Computed values

At the DFT (PBEsol) level, neutral V_B in monoclinic LiBO2 (space group P2_1/c, #14) (32-atom simulation cell, with respect to the elemental phases) shows a formation energy E_f of 10.9 eV.

According to PET-OMat-S (machine-learned potential), a neutral Ta vacancy in TaWCo3Cu (space group R3m) (24-atom cell, from the pure elements) has a formation energy E_f of 3.1 eV.

At the r2SCAN+rVV10 level, a neutral Si interstitial in Zr2GeSiO8 (space group I-4) (24-atom cell, from the pure elements) (remark: doubtful: it includes the strain energy of another functional's geometry) shows a formation energy E_f of 4.5 eV.

According to DFT-LDA, a neutral Mo vacancy in a sheet of MoTe4Br (36-atom cell, from the pure elements) has a formation energy E_f of 2.3 eV.

At the DFT (PBE) level, neutral V_O (site 2 of 4) in monoclinic ordered Ge0.5Si0.5O2 (space group P2_1, #4) (24-atom simulation cell, with respect to the elemental phases) (remark: doubtful: it includes the strain energy of another functional's geometry) shows a formation energy E_f of 2.9 eV.

At the DFT (PBE) level, neutral Hg_i in rhombohedral ZnHgSeTe (space group R3m, #160) (28-atom simulation cell, with respect to the elemental phases) shows a formation energy E_f of 1.2 eV.

At the r2SCAN meta-GGA level, a neutral Ga vacancy (site 2 of 3) in GaAlN2 (space group Cm) (36-atom cell, from the pure elements) (remark: doubtful: it includes the strain energy of another functional's geometry) shows a formation energy E_f of 7.4 eV.

At the PBEsol+D3(BJ) level, neutral V_S (3-fold site) in hexagonal Na2Be3S4 (space group P-6m2, #187) (27-atom simulation cell, with respect to the elemental phases) (remark: doubtful: it includes the strain energy of another functional's geometry) shows a formation energy E_f of 5.8 eV.

At the vdW-DF-cx level, neutral V_Ge (next to 1 Ge and 3 Si) in hexagonal ordered Ge0.75Si0.25 (space group P-6m2, #187) (32-site supercell, μ_Si at the Si-rich limit) (remark: doubtful: it includes the strain energy of another functional's geometry) shows a formation energy E_f of 2.8 eV.

According to r2SCAN meta-GGA, neutral Ta_Nb (site 1 of 4) in monoclinic HfTaNb4N6 (space group Pm, #6) (24-atom simulation cell, with respect to the elemental phases) has a formation energy E_f of 0.1 eV.

At the MACE-MPA-0 (machine-learned potential) level, a neutral Mn-on-Ni antisite in MnNiAl2 (space group P4/mmm) (32-atom cell, from the pure elements) shows a formation energy E_f of 0.9 eV.

At the SevenNet-0 (machine-learned potential) level, neutral V_Si (site 1 of 2) in tetragonal HfZrSi2O8 (space group I-4m2, #119) (36-atom simulation cell, with respect to the elemental phases) shows a formation energy E_f of 14.3 eV.

At the LAK level, neutral V_Ga (site 4 of 4) in rhombohedral ordered In0.2Ga0.8N (space group R3m, #160) (30-atom simulation cell, with respect to the elemental phases) (remark: doubtful: it includes the strain energy of another functional's geometry) shows a formation energy E_f of 7.0 eV.

At the MACE-MPA-0 (machine-learned potential) level, a neutral Li interstitial in Ba2Ag2CS (space group P-6m2) (24-atom cell, from the pure elements) shows a formation energy E_f of 0.9 eV.

At the BLYP level, a neutral Zr vacancy (6-fold site) in Zr3Hf3N8 (space group Imm2) (28-atom cell, from the pure elements) (remark: doubtful: it includes the strain energy of another functional's geometry) shows a formation energy E_f of 10.4 eV.

At the DFT (PBE) level, a neutral Ga-on-P antisite in Ga2PSb (space group R3m) (28-atom cell, from the pure elements) shows a formation energy E_f of 1.3 eV.

According to SevenNet-0 (machine-learned potential), a neutral Na-on-Sb antisite (site 2 of 2) in NaSb (space group P21/c) (32-atom cell, Sb-rich) has a formation energy E_f of 0.8 eV.

At the PET-OMAD-S (machine-learned potential) level, neutral B_i in face-centered cubic Ti (27-atom simulation cell, with respect to the elemental phases) shows a formation energy E_f of -0.2 eV.

At the r2SCAN meta-GGA level, neutral V_Ge (site 2 of 2) in 4H-Ge (32-atom simulation cell, with respect to the elemental phases) (remark: doubtful) shows a formation energy E_f of 2.6 eV.

According to DFT-LDA, neutral Ge_Si (site 1 of 2) in trigonal SnSi2Ge3 (space group P3m1, #156) (24-atom simulation cell, with respect to the elemental phases) (remark: doubtful: it includes the strain energy of another functional's geometry) has a formation energy E_f of -0.1 eV.

According to PBE+D3, neutral In_Al in monoclinic InAlO3 (space group C2/m, #12) (30-atom simulation cell, with respect to the elemental phases) (remark: doubtful: it includes the strain energy of another functional's geometry) has a formation energy E_f of 4.4 eV.

At the PET-OMat-S (machine-learned potential) level, a neutral C vacancy (site 1 of 2) in Si2CGe (space group P3m1) (32-atom cell, from the pure elements) shows a formation energy E_f of 1.7 eV.

According to DFT (PBE), neutral V_In in rhombohedral ordered In0.5Al1.5O3 (space group R3, #146) (40-atom simulation cell, with respect to the elemental phases) has a formation energy E_f of 7.3 eV.

According to DFT (PBEsol), a neutral Nb-on-V antisite in VNbC2 (space group P-6m2) (36-atom cell, from the pure elements) has a formation energy E_f of -0.1 eV.

At the DFT-LDA level, neutral V_H in fluorite-type LuH2 (space group Fm-3m, #225) (24-site supercell, μ_Lu at the Lu-rich limit) (remark: doubtful: it includes the strain energy of another functional's geometry) shows a formation energy E_f of 0.4 eV.

At the MACE-MPA-0 (machine-learned potential) level, a neutral Al interstitial in Ga5AlSb6 (space group P3m1) (36-atom cell, from the pure elements) shows a formation energy E_f of 1.5 eV.

According to WC, a neutral Au-on-Zn antisite in AuZn (space group P63/mmc) (32-atom cell, Au-rich) (remark: doubtful: it includes the strain energy of another functional's geometry) has a formation energy E_f of 0.6 eV.

At the PET-OMat-S (machine-learned potential) level, neutral Al_Mo (site 2 of 3) in trigonal TiMo3Al2C2 (space group P3m1, #156) (32-atom simulation cell, with respect to the elemental phases) shows a formation energy E_f of 0.7 eV.

At the r2SCAN meta-GGA level, neutral Sn_Cu in trigonal CoCuSn2 (space group P-3m1, #164) (36-atom simulation cell, with respect to the elemental phases) shows a formation energy E_f of 0.7 eV.

According to DFT (PBE), neutral Li_i in rhombohedral MgO (space group R-3m, #166) (-2.4% biaxial (111) strain, 32-atom supercell, Mg-rich conditions) has a formation energy E_f of 5.8 eV.

At the DFT-LDA level, neutral V_Nb in tetragonal ordered Ta0.5Nb0.5Al3 (space group P4/mmm, #123) (32-atom simulation cell, with respect to the elemental phases) (remark: doubtful: it includes the strain energy of another functional's geometry) shows a formation energy E_f of 2.7 eV.

At the DFT (PBE) level, neutral V_Ga in Heusler LiPd2Ga (32-atom simulation cell, with respect to the elemental phases) (remark: doubtful: it includes the strain energy of another functional's geometry) shows a formation energy E_f of 1.8 eV.